Simulation summary

ZnSiO3 (R32)
functional: SevenNet-l3i5 (machine-learned potential)
shear modulus (VRH average): 70.80 GPa
VRH-averaged elastic modulus E: 190.2 GPa
second-order elastic constant C11: 302.8 GPa
second-order elastic constant C12: 197.4 GPa
second-order elastic constant C13: 103.4 GPa
second-order elastic constant C33: 405.0 GPa

L12 SnPt3 (No. 221)
functional: CHGNet 0.3.0 (machine-learned potential)
shear modulus (VRH average): 13.39 GPa
VRH-averaged elastic modulus E: 39.41 GPa
second-order elastic constant C11: 249.1 GPa
second-order elastic constant C12: 222.7 GPa
second-order elastic constant C44: 13.51 GPa
VRH Poisson's ratio: 0.472

TaW2Mo2C5 (P-6m2)
functional: PET-OMat-S (machine-learned potential)
shear modulus (VRH average): 222.8 GPa
VRH-averaged elastic modulus E: 549.4 GPa
highest zone-center phonon frequency of the computed cell: 735.5 cm-1
relative energy taking the P3m1 atomic ordering with 7% unlike-species pairs as zero: -0.191 meV atom⁻¹
VRH Poisson's ratio: 0.233
aggregate compressional wave velocity V_P: 7.175 km s⁻¹

tetragonal Ni3Co3Fe2 (No. 115)
functional: EAM (force field)
shear modulus (VRH average): 60.31 GPa
VRH-averaged elastic modulus E: 160.7 GPa
second-order elastic constant C11: 193.2 GPa
second-order elastic constant C12: 143.7 GPa
second-order elastic constant C13: 143.1 GPa
second-order elastic constant C33: 193.0 GPa

trigonal Al5GaN3As3 (No. 156), on the lattice of GaAl5N3P3
functional: MACE-MPA-0 (machine-learned potential)
shear modulus (VRH average): 33.78 GPa
VRH-averaged elastic modulus E: 93.84 GPa
second-order elastic constant C11: 163.4 GPa
second-order elastic constant C12: 109.3 GPa
second-order elastic constant C13: 130.7 GPa
second-order elastic constant C33: 248.2 GPa

In4PAs2Sb (Amm2)
functional: DFT (PBE)
remark: doubtful
shear modulus (VRH average): 23.94 GPa
VRH-averaged elastic modulus E: 61.30 GPa
VRH Poisson's ratio: 0.281
empirically estimated Vickers hardness: 3.614 GPa
aggregate compressional wave velocity V_P: 3.888 km s⁻¹
transverse elastic wave velocity in the polycrystal: 2.147 km s⁻¹

Au5Pd3Sn8 (P-3m1)
functional: PET-OMat-S (machine-learned potential)
shear modulus (VRH average): 16.15 GPa
VRH-averaged elastic modulus E: 45.29 GPa
second-order elastic constant C11: 88.15 GPa
second-order elastic constant C12: 73.83 GPa
second-order elastic constant C13: 62.67 GPa
second-order elastic constant C33: 124.7 GPa

cubic AlTi3Ni4 (No. 229)
functional: MACE-MPA-0 (machine-learned potential)
shear modulus (VRH average): 23.67 GPa
VRH-averaged elastic modulus E: 67.25 GPa
second-order elastic constant C11: 147.1 GPa
second-order elastic constant C12: 139.1 GPa
second-order elastic constant C44: 61.03 GPa
VRH Poisson's ratio: 0.421